Calculated properties

We ran PW91 on tetragonal RuCuAl₄ [P4/nmm, #129] ((001) plane strained biaxially by -1%) and found that its density of states within about 0.4 eV of the Fermi level is 0.428 states/eV per atom, its energy relative to the unstrained cell is 1.767 meV/atom and its mean in-plane stress, positive in tension is -1.420 GPa. When orthorhombic FeCoB [Pbcm, #57] (+1.5% uniaxial deformation along [001]) is calculated with revPBE, the density of states within about 0.4 eV of the Fermi level is 0.801 states/eV per atom, the spin polarisation near the Fermi level is -41.18 % and the largest spin moment on one atom is 2.088 μB. We ran r²SCAN on orthorhombic NbO₂ [Pbcn, #60] and found that its density of states within about 0.4 eV of the Fermi level is 0.527 states/eV per atom. When tetragonal Ru₂Ni₃Zn [P4/mmm, #123] (in the Fe₂Ni₃Zn lattice) is calculated with PBEsol (remark: doubtful), the density of states within about 0.4 eV of the Fermi level is 1.011 states/eV per atom. When orthorhombic RuCuAl₁₂ [Amm2, #38] (at 10 gigapascals) is calculated with PBEsol, the density of states within about 0.4 eV of the Fermi level is 0.389 states/eV per atom. When orthorhombic WRuIr₂O₈ [Cmmm, #65] ((100) plane strained biaxially by -3%) is calculated with PBE, the density of states within about 0.4 eV of the Fermi level is 0.397 states/eV per atom, the energy relative to the unstrained cell is 41.12 meV/atom and the mean in-plane stress, positive in tension is -20.45 GPa. When PtPb2 [P31m] is calculated with optB86b-vdW, the density of states within about 0.4 eV of the Fermi level is 0.524 states/eV per atom. When monoclinic Hf₆CN₅ [C2/m, #12] is calculated with r²SCAN, the density of states within about 0.4 eV of the Fermi level is 0.249 states/eV per atom. We ran PBE on trigonal CoNi₇Si₄ [P-3m1, #164] (at 5 gigapascals) and found that its density of states within about 0.4 eV of the Fermi level is 0.561 states/eV per atom. When monoclinic TaNbW₂O₈ [Pm, #6] is calculated with LDA, the density of states within about 0.4 eV of the Fermi level is 0.397 states/eV per atom. When cubic CuRh₂O₄ [Fd-3m, #227] is calculated with LDA (remark: doubtful), the density of states within about 0.4 eV of the Fermi level is 0.657 states/eV per atom and the spin polarisation near the Fermi level is -6.60 %. We ran WC on trigonal TaVN₂ [P3m1, #156] (-1% uniaxial deformation along [0001]) and found that its density of states within about 0.4 eV of the Fermi level is 0.554 states/eV per atom. When GeCdZnO3 [P3m1] is calculated with PBEsol, the density of states within about 0.4 eV of the Fermi level is 0.109 states/eV per atom. When monoclinic Au₃Cu₅O₄ [C2, #5] (in the In₃Cu₅O₄ lattice) is calculated with PBEsol, the density of states within about 0.4 eV of the Fermi level is 0.171 states/eV per atom. We ran PBEsol on Sn2Si4CGe5 [Cm] (at 4 GPa) and found that its density of states within about 0.4 eV of the Fermi level is 0.128 states/eV per atom. When ZrNbCN [P4mm] (-3% uniaxial strain along [001]) is calculated with PW91, the density of states within about 0.4 eV of the Fermi level is 0.377 states/eV per atom.